Computed values

In-Ga-O in the amorphous phase (In:Ga at. ratio 1:2), O atom (bonded to 2 In and 1 Ga; 3.05 Å from the defect) at an O vacancy (charge +2; the missing O was bonded to 2 In and 1 Ga; nearest metals Ga at 2.0 Å, In at 2.1 Å, In at 2.5 Å, In at 3.0 Å and In at 3.2 Å) by r2SCAN meta-GGA (remark: such values missed their lab check; a learned potential made the glass) => ¹⁷O QCC (C_Q) 6.09 MHz, quadrupolar asymmetry parameter ηQ 0.55
Ga-Zn-O in the amorphous phase (Ga:Zn at. ratio 2:1), O atom (bonded to 2 Ga and 1 Zn; 2.64 Å from the defect) at interstitial H (charge +1; as a hydroxyl; nearest metals Ga at 2.4 Å, Zn at 2.5 Å, Zn at 2.6 Å, Ga at 2.7 Å and Ga at 3.0 Å) by LAK on r2SCAN geometries (remark: such values missed their lab check; a learned potential made the glass; includes a lasting rearrangement of the glass) => ¹⁷O QCC (C_Q) 5.31 MHz